Calculated properties

Formula & Space group & Case & observed & Theory & Remark & Result \\
\hline
Pb$_{2}$O$_{3}$ & R$\bar{3}$ & Ge substituting for Pb (6-fold site), 1 out of 16 & - & r2SCAN-L & - & calculated maximum gap around the Fermi energy 1.420 eV; calculated E$_{gap}$ (HOMO-LUMO) 1.420 eV \\
Y3Sc2InN6 & Cm & La substituting for Y (site 2 of 3), 1 in 6 & - & GW (G0W0@PBE) & - & calculated maximum gap around the Fermi energy 1.210 eV; calculated E$_{gap}$ (HOMO-LUMO) 1.210 eV \\
SiO2 & P1 & neutral C interstitial, 24-atom cell & undoped SiO2 (amorphous, fused silica): band gap = 8.9 eV & DFT-r2SCAN & - & calculated maximum gap around the Fermi energy 2.785 eV; calculated E$_{gap}$ (HOMO-LUMO) 2.048 eV \\
In8Te3Se4S & P3m1 & - & - & HSE06+D3(BJ) & - & calculated maximum gap around the Fermi energy 0.826 eV; calculated E$_{gap}$ (HOMO-LUMO) 0.826 eV \\
Ruddlesden–Popper Sr$_{3}$Ti$_{2}$O$_{7}$ & - & Se substituting for O (site 1 of 3), 1 out of 28 & undoped Sr3Ti2O7 (layered perovskite, I4/mmm): band gap = 3.2 eV & DFT-HSE06 & - & calculated maximum gap around the Fermi energy 2.676 eV; calculated E$_{gap}$ (HOMO-LUMO) 2.676 eV \\
ordered In$_{0.375}$Al$_{0.625}$P & R3m & S substituting for P (site 1 of 8), 1 out of 24 & - & mBEEF & - & calculated maximum gap around the Fermi energy 1.588 eV; calculated E$_{gap}$ (HOMO-LUMO) 0.000 eV \\
Rb$_{2}$Li$_{4}$SbBi & Pmm2 & neutral Rb-site vacancy (site 2 of 2), calculated in a cell of 32 atoms & - & DSH & doubtful: the k-mesh, or the interpolation on it, may be too coarse & calculated maximum gap around the Fermi energy 0.979 eV; total magnetization of the cell 1 μ_B; largest atomic spin magnetic moment 0.096 μ_B \\
Bi$_{2}$Te$_{3}$ & - & Cl substituting for Te (site 2 of 3) in a sheet, 1 out of 18 & - & DFT (LDA) & - & calculated maximum gap around the Fermi energy 0.936 eV; calculated E$_{gap}$ (HOMO-LUMO) 0.000 eV \\
Mg$_{2}$HfSnO$_{6}$ & R3 & Lu substituting for Hf, 1 out of 4 & - & WC & - & calculated maximum gap around the Fermi energy 3.596 eV; calculated E$_{gap}$ (HOMO-LUMO) 0.000 eV \\
LaGaSe$_{2}$ & Pm & Te substituting for Se (next to 1 Ga), doped with 8.33% tellurium & - & DFT-HSE06 & - & calculated maximum gap around the Fermi energy 0.993 eV; calculated E$_{gap}$ (HOMO-LUMO) 0.993 eV \\
CsZnAs & C2/m & Si substituting for As, 1 in 12 & - & AM05 & - & calculated maximum gap around the Fermi energy 0.835 eV; calculated E$_{gap}$ (HOMO-LUMO) 0.000 eV \\
zircon-type LuVO$_{4}$ & I4$_{1}$/amd & Te substituting for vanadium, 1 out of 8 & undoped LuVO4 (I41/amd): band gap = 3.8 eV (single crystal) & r2SCAN0 & - & calculated maximum gap around the Fermi energy 2.877 eV; calculated E$_{gap}$ (HOMO-LUMO) 2.812 eV; total magnetization of the cell 1 μ_B; largest atomic spin magnetic moment 0.172 μ_B \\
HfTiPtS$_{6}$ & P3m1 & - & - & HSE06+D3 & - & calculated maximum gap around the Fermi energy 1.055 eV; calculated E$_{gap}$ (HOMO-LUMO) 1.055 eV \\
Na$_{2}$SrO$_{2}$ & P$\bar{3}$m1 & Ba substituting for Sr, 1 out of 6 & - & DSH & - & calculated maximum gap around the Fermi energy 6.037 eV; calculated E$_{gap}$ (HOMO-LUMO) 6.037 eV \\
ordered BiSbS$_{1.5}$Te$_{1.5}$ & - & neutral Bi on the Te site (next to 2 Bi and 1 Sb) in a sheet, calculated in a cell of 20 atoms & - & optB88-vdW & - & calculated maximum gap around the Fermi energy 0.605 eV; calculated E$_{gap}$ (HOMO-LUMO) 0.000 eV \\
CoPSe & P2$_{1}$3 & neutral Co on the P site, calculated in a cell of 48 atoms & - & DD-r2SCANH & - & calculated maximum gap around the Fermi energy 1.319 eV; calculated E$_{gap}$ (HOMO-LUMO) 1.319 eV \\